compound	case	theory	remark	result
protonolysis reaction ZnCl2(g) + CH3OH(g) → Zn(CH3O)Cl(g) + HCl(g)	-	collision-limit rate theory on ωB97M-V//ωB97X-D3(BJ)	this method missed its lab check on rates; no saddle was found, and the real rate may be far lower	base-10 logarithm of an upper limit to the limiting high-pressure rate constant k∞ in cm³ molecule⁻¹ s⁻¹ at 100 °C -22.4; base-10 logarithm of an upper limit to the limiting high-pressure rate constant k∞ in cm³ molecule⁻¹ s⁻¹ at 200 °C -19.6; base-10 logarithm of an upper limit to the limiting high-pressure rate constant k∞ in cm³ molecule⁻¹ s⁻¹ at 300 °C -17.7; base-10 logarithm of an upper limit to the limiting high-pressure rate constant k∞ in cm³ molecule⁻¹ s⁻¹ at 400 °C -16.4
gas-phase dissociative ionization e⁻ + InCl3(NMe3) → InCl3⁺ + NMe3 + 2 e⁻	-	PBE0-D3(BJ)//ωB97X-D3(BJ)	not checked against measurements	Eth (thermochemical, 0 K) 12.35 eV
regular Al-Sn bond near the interface of amorphous Al2O3 on SnO(001)	0.7 Å into the SnO from interface 1, total charge 0, reaction: Al-Sn + H2O → Al-OH + H-Sn	RPBE	one path at one site in one model; an end point may not be fully relaxed; not checked against measurements	barrier height for the reverse reaction 1.64 eV
(0001) facet of wurtzite-type ZnO bearing 5.6 bridging hydroxyl (OH) groups per square nanometer	inhibitor layer of (dimethylamino)trimethylsilane (bound by SiMe3(NMe2) + H* → SiC3H9* + C2H7N), in-plane cell area 1.44 nm²	optB88-vdW//r2SCAN+rVV10	r2SCAN+rVV10 missed its lab check on layers' densities and losses; this layer may not form	saturation density of molecules, until sites are exhausted or further molecules bind over 0.5 eV more weakly than the first 2.8 molecules per nm²
the aqueous cleavage of the Si-N bond of Si(NH2)2(OH)-NHSiH3 (a cluster model of silicon nitride) by water (helped by H2PO4⁻)	3 further explicit waters, etchant at 1 mol/L, associative path	ωB97M-V/SMD//B3LYP-D4	this method missed its lab check	Gibbs energy of the seventh transition state relative to the separated reactants (H transfer, 25 °C) -1.9 kJ/mol; Gibbs free energy of intermediate 7 (adduct) relative to the separated reactants at 25 °C -15.9 kJ/mol; Gibbs energy of the eighth transition state relative to the separated reactants (Si-N breaks, 25 °C) -4.3 kJ/mol; Gibbs energy ΔG of the post-reactive complex relative to the reactants at infinite separation (25 °C) -57.2 kJ/mol
Ta(CH3CH(CH2)CH3)F4(ad) → TaF4(ad) + CH3CH(CH2)CH3(ad) on Al3Ta(110) (Al-terminated)	-	optB88-vdW//rev-vdW-DF2	the same calculation in rev-vdW-DF2 missed its lab check; the barrier may be too low, as DFT didn't follow the whole path	activation barrier relative to the adsorbed reactant 0.52 eV
CN on Mo(111)	-	rev-vdW-DF2	-	net adsorbate charge (Bader partitioning of the electron density) -1.60 e; ΔΦ (after minus before adsorption) at one adsorbate per 1.2 nm² 0.04 eV; highest harmonic vibrational frequency of the adsorbate 1049 cm⁻¹
gaseous RhF2(OH)	name: difluoro(hydroxo)rhodium	PBE0-D3(BJ)//ωB97X-D3(BJ)	not checked against measurements	vertical ionisation energy (VIE) 10.77 eV; EA_v 2.44 eV; EA_adiab 2.90 eV; vertical electron detachment energy of the anion 3.39 eV
aqueous oxidation of the Si-H bond of Si(OSiH3)3-H (a cluster model of silicon's native oxide) by H2O2 with F⁻	1 mol dm⁻³ preassociated etchant, 3 further water molecules treated explicitly, oxidation in more than one elementary step	ωB97M-V/C-PCM//B3LYP-D4	this method missed its lab check; probably too high, as this functional overestimates saddles with a long O-O bond	Gibbs free energy barrier at 25 °C (largest rise from the reactants or any preceding minimum) 111.2 kJ/mol; decadic logarithm of the Eyring–Polanyi rate per bond in s⁻¹ at 25 °C with the pre-formed etchant complex at 1 mol dm⁻³ -6.7
RuCp2 adsorbed on Si(111), with one H on each top Si atom	non-dissociative adsorption, θ = 0.87 nm⁻²	CCSD(T)-corrected RPA+rSE//r2SCAN+rVV10	not checked against measurements; the cluster correction is less sure than usual	adsorption energy, negative when adsorption is favourable -0.39 eV
isolated Ru⁰–La⁰ atom pair	lowest potential curve found, separated-atom asymptote set to zero	scalar-relativistic Hartree-Fock	not checked against measurements	interaction energy at a separation of 0.8 Å 672.8 eV; interaction energy at a separation of 0.9 Å 425.5 eV; interaction energy at a separation of 1 Å 265.7 eV; interaction energy at a separation of 1.1 Å 164.0 eV; interaction energy at a separation of 1.2 Å 100.7 eV; interaction energy at a separation of 1.3 Å 61.48 eV
GaN (10-10) surface, otherwise clean	reaction CH3* + H* → CH2* + H2(g) (elimination from an adsorbed fragment; the group's H leaves with the other site's H) at two bonded surface atoms (Ga-CH3 and N-H), in-plane supercell area 1.32 nm²	r2SCAN+rVV10	-	net charge of the reacting N atom from Bader analysis of the transition state -1.56 e; net charge of the reacting C atom from Bader analysis of the transition state -0.31 e